{"compound": "trigonal Sc2C (discandium carbide)", "space_group": "P-3m1, no. 164", "system": "O(C) defect, on 1 of 9 sublattice sites", "method": "DFT (LDA)", "mean density of states in a window of roughly ±0.4 eV centred on E_F [states/eV per atom]": 0.895}
{"compound": "orthorhombic Y2RhNiAl(100) surface", "space_group": "Imm2, no. 44", "system": "8.2 Å slab", "method": "r2SCAN+rVV10", "surface energy σ [J m-2]": 1.67}
{"compound": "triclinic SrPb2O2Br2", "space_group": "P-1, no. 2", "method": "DFT (LDA)", "volume per atom [Å^3/atom]": 23.6}
{"compound": "tetragonal LaPdMnGe2(100) surface", "space_group": "I-4m2, no. 119", "system": "6.4 Å slab", "method": "DFT-PBEsol", "mean density of states in a window of roughly ±0.2 eV centred on E_F [states/eV per atom]": 0.700, "spin polarization P close to the Fermi level [%]": -14.50, "maximum local spin moment [Bohr magnetons]": 3.439}